| Formula | Space group | Case | Method | Remark | Result | measured |
|---|---|---|---|---|---|---|
| Ag3TaSSe3 | R3m | biaxially strained by -0.75% in the (0001) plane | PBEsol | - | static dielectric constant 5.9 | - |
| Ta2Au | Fmmm | in the unit cell of Ta2Pd | LDA | - | electronic DOS in a window of about ±0.2 eV centered on the Fermi energy 0.619 states/eV per atom; mean carrier speed at the Fermi energy 5.152 10⁵ m/s | - |
| Li2MgZnN2 | R3m | - | PBEsol | - | c13 63.99 GPa; c33 203.0 GPa; c44 103.5 GPa; Poisson's ratio ν_H in the Hill approximation 0.192; polycrystalline P-wave velocity 7.843 km/s; transverse acoustic velocity v_T in polycrystalline form 4.845 km/s | - |
| K4AuCl3 | Pm-3m | - | HSE06 | - | calculated energy band gap 4.37 eV | - |
| SrNiZn2 | R3m | - | r2SCAN | - | electronic DOS in a window of about ±0.2 eV centered on the Fermi energy 0.519 states/eV per atom; mean carrier speed at the Fermi energy 5.761 10⁵ m/s | - |
| Nb4VZn | Amm2 | - | r2SCAN | - | electronic DOS in a window of about ±0.4 eV centered on the Fermi energy 1.050 states/eV per atom; largest normal-mode wavenumber at the simulation cell's Brillouin-zone center 239.5 cm-1; mixing energy relative to V5Zn and Nb5Zn in the Cmmm structure 24.73 meV per atom | - |
| VRh3 | P6_3/mmc | - | HSE06 | doubtful: it includes the strain energy of another functional's geometry | formation energy -0.49 eV atom⁻¹ | - |
| SrPbFeNbO6 | F-43m | - | WC | not the ground state; doubtful: it includes the strain energy of another functional's geometry | mixing energy relative to Sr2FeNbO6 and Pb2FeNbO6 in the Fm-3m structure 29.29 meV per atom | - |
| Cu2CrScO4 | C2/m | - | HSEsol | - | calculated energy band gap 3.34 eV | - |
| Sr3Al2O6 | I4/mmm | - | GW (G0W0 from r2SCAN) | - | calculated energy band gap 3.88 eV | Sr3Al2O6 (Pa-3): band gap 6.3 eV |
| FrBrCl | C2/m | - | r2SCAN | without LO-TO splitting | highest Γ-point phonon frequency 235 cm-1 | - |
| Ca2Pt3Cu | R-3m | - | HSE06 | - | calculated energy band gap 0.00 eV | - |
| WRuCo2 | P4/mmm | - | PBEsol | - | cell volume per atom 12.1 Å3/atom | - |
| Ta6Ge2P | P-62m | - | PBEsol | - | formation energy -0.49 eV atom⁻¹ | - |
| Na3Au3H4F2 | Cm | - | vdW-DF2 | - | average electron effective mass 0.94 mₑ | - |
| Ga2PSb | Cm | - | SCAN+rVV10 | - | calculated energy band gap 0.53 eV | - |